r²SCAN gives orthorhombic V3Ir5 in Amm2, no. 38 a calculated band gap in the presence of spin-orbit coupling of 0.00 eV.
r2SCAN+rVV10 predicts that monoclinic Pd2PtSe6 in C2/m, no. 12 has a calculated band gap in the presence of spin-orbit coupling of 0.00 eV.
r²SCAN gives Hf3VRu2 in P4/mmm a calculated band gap in the presence of spin-orbit coupling of 0.00 eV.
r²SCAN gives hexagonal YAuSn in P63mc, no. 186 a calculated band gap in the presence of spin-orbit coupling of 0.00 eV.
r²SCAN gives MgAgSn2 in P4/mmm a calculated band gap in the presence of spin-orbit coupling of 0.00 eV.
r²SCAN gives orthorhombic Mn3Ir in Pmmn, no. 59 a calculated band gap in the presence of spin-orbit coupling of 0.00 eV. Measurements on Mn3Ir (L12 (AuCu3 type), Pm-3m) find a band gap of 0 eV (metallic, no gap).
r2SCAN+U predicts that cubic Ba2MnCmO6 in Fm-3m, no. 225 has a calculated band gap in the presence of spin-orbit coupling of 0.00 eV.
r2SCAN+rVV10 gives Ti2TaSe6 in C2/m a calculated band gap in the presence of spin-orbit coupling of 0.00 eV.
r²SCAN predicts that tetragonal CrPd6Te in P4/mmm, no. 123 has a calculated band gap in the presence of spin-orbit coupling of 0.00 eV.
r²SCAN predicts that Sr5Au2In in I4/mcm has a calculated band gap in the presence of spin-orbit coupling of 0.00 eV.
r2SCAN+U predicts that trigonal PbNiOsO6 in P312, no. 149 has a calculated band gap in the presence of spin-orbit coupling of 0.00 eV.
r²SCAN predicts that Ba6IrAu3 in P21/c has a calculated band gap in the presence of spin-orbit coupling of 0.00 eV.